[G₀W₀@r2SCAN] NaMnSb in P4/nmm, no. 129, start: r²SCAN: band gap by G0W0 from r2SCAN = 1.30 eV, least direct gap within one spin by G0W0 from r2SCAN = 1.73 eV, splitting of the conduction edge between the spins by G0W0 from r2SCAN = 0.00 eV, splitting of the valence edge between the spins by G0W0 from r2SCAN = 0.00 eV